DFT results

## F₄Mn₃O₂ (space group P1̄)
r²SCAN+U results
mean Bader atomic volume of manganese: 8.7 Å³
mean Bader atomic volume of oxygen: 13.6 Å³
mean Bader atomic volume of fluorine: 12.8 Å³

## IrLaOP (space group P4/nmm)
r²SCAN results
mean Bader atomic volume of lanthanum: 19.1 Å³
mean Bader atomic volume of iridium: 18.9 Å³
mean Bader atomic volume of phosphorus: 18.4 Å³
mean Bader atomic volume of oxygen: 13.1 Å³

## C₁₂H₂₀BPSi (space group P2₁)
r²SCAN+rVV10 results
mean Bader atomic volume of silicon: 4.7 Å³
mean Bader atomic volume of boron: 4.1 Å³
mean Bader atomic volume of carbon: 11.9 Å³
mean Bader atomic volume of phosphorus: 11.1 Å³
mean Bader atomic volume of hydrogen: 7.4 Å³

## Cr₃V₅ (space group P4/mmm)
r²SCAN results
mean Bader atomic volume of vanadium: 11.9 Å³
mean Bader atomic volume of chromium: 13.8 Å³